First-principles data

| Compound | Case | Method | Remark | Result |
|---|---|---|---|---|
| Ga-Zn-O in the amorphous phase (Ga:Zn at. ratio 1:2) | Ga atom (bonded to 5 O; 2.62 Å from the defect) at interstitial H (charge +1; as a hydroxyl; nearest metals Zn at 2.3 Å, Zn at 2.5 Å, Ga at 2.6 Å, Zn at 2.8 Å and Ga at 2.9 Å) | LAK on r2SCAN geometries | such values missed their lab check; a learned potential made the glass; includes a lasting rearrangement of the glass; the sign means little, as η is near 1 | C_Q(⁷¹Ga) 11.1 MHz |
| amorphous Ga2O3 | Ga atom (bonded to 4 O; 3.67 Å from the defect) at an O vacancy holding one H (charge -1; as H on metal; the missing O was bonded to 3 Ga; nearest metals Ga at 1.5 Å, Ga at 1.8 Å, Ga at 2.2 Å, Ga at 3.3 Å and Ga at 3.4 Å) | r²SCAN | such values missed their lab check; a learned potential made the glass; metals trap two of the electrons | C_Q(⁷¹Ga) -13.2 MHz; EFG asymmetry parameter η 0.71 |
| a-InGaZnO (In:Ga:Zn = 1:2:1) | Ga atom (bonded to 4 O; 3.64 Å from the defect) at an O vacancy holding two H (charge +2; as one H on metal and a hydroxyl; the missing O was bonded to 2 Ga and 1 Zn; nearest metals Ga at 1.6 Å, Zn at 2.7 Å, Ga at 2.8 Å, Ga at 2.8 Å and Ga at 3.1 Å) | LAK on r2SCAN geometries | such values missed their lab check; a learned potential made the glass; the sign means little, as η is near 1 | C_Q(⁷¹Ga) -18.7 MHz |
| In-Ga-O in the amorphous phase (In:Ga at. ratio 1:5) | Ga atom (bonded to 4 O at 1.83 to 1.88 Å) (the higher in coupling of 2 such), melt-quench model no. 5, without defects | r2SCAN with semicore states | such values missed their lab check; a learned potential made the glass | C_Q(⁷¹Ga) -12.0 MHz |
| In-Ga-O in the amorphous phase (In:Ga at. ratio 1:1) | Ga atom (bonded to 4 O; 3.48 Å from the defect) at an O vacancy (charge +2; the missing O was bonded to 3 Ga; nearest metals Ga at 2.2 Å, Ga at 2.2 Å, Ga at 2.8 Å, Ga at 2.9 Å and Ga at 3.5 Å) | HSE06 on r2SCAN geometries | such values missed their lab check; a learned potential made the glass | C_Q(⁷¹Ga) -13.9 MHz |
| In-Ga-O in the amorphous phase (In:Ga at. ratio 1:2) | Ga atom (bonded to 5 O; 3.64 Å from the defect) at interstitial H (charge -1; as H on metal; nearest metals Ga at 1.6 Å, In at 2.5 Å, Ga at 2.7 Å, Ga at 2.8 Å and In at 3.5 Å) | r²SCAN | such values missed their lab check; a learned potential made the glass; usually not the lowest form at this charge; includes a lasting rearrangement of the glass | C_Q(⁷¹Ga) -24.6 MHz; EFG asymmetry parameter η 0.31 |
| Ga-Zn-O in the amorphous phase (Ga:Zn at. ratio 5:1) | Ga atom (bonded to 5 O; 3.65 Å from the defect) at an O vacancy holding one H (charge +1; as H on metal; the missing O was bonded to 3 Ga; nearest metals Ga at 1.6 Å, Ga at 1.9 Å, Ga at 2.3 Å, Ga at 3.2 Å and Ga at 3.6 Å) | HSE06 on r2SCAN geometries | such values missed their lab check; a learned potential made the glass; includes a lasting rearrangement of the glass | C_Q(⁷¹Ga) -23.2 MHz |
| amorphous In-Ga-Zn oxide (In:Ga:Zn = 1:3:6) | Ga atom (bonded to 4 O at 1.82 to 1.88 Å), defect-free, quenched sample 8 | r2SCAN with semicore states | such values missed their lab check; a learned potential made the glass | C_Q(⁷¹Ga) 7.1 MHz |